First-principles data

compound	symmetry	theory	result
Sc2Ti2O5S2	I4/mmm	r²SCAN shifted to the HSE06 gap	theoretical E_onset − E_g 1.14 eV; direct absorption onset at α = 10 μm⁻¹ 3.11 eV; α at 589 nm (direct transitions only) 0.26 per μm; maximum theoretical PV efficiency for a 0.5-micrometer-thick absorber (direct absorption only) 11.3 %
MnSc2HfS6	R3	DFT-r2SCAN	formation energy -1.82 eV/atom
VPt8Zn2	C2/m	DFT-r2SCAN	density of states at the Fermi level with spin-orbit coupling 0.79 per eV per atom; binding energy per atom relative to free atoms (SOC included) 4.82 eV/atom
CaLa3Te4	Cmmm	r²SCAN+rVV10	elastic stiffness constant C11 91.4 GPa; elastic stiffness constant C12 13.1 GPa; elastic stiffness constant C13 62.4 GPa; elastic stiffness constant C22 141 GPa; elastic stiffness constant C23 12.5 GPa; elastic stiffness constant C33 90.7 GPa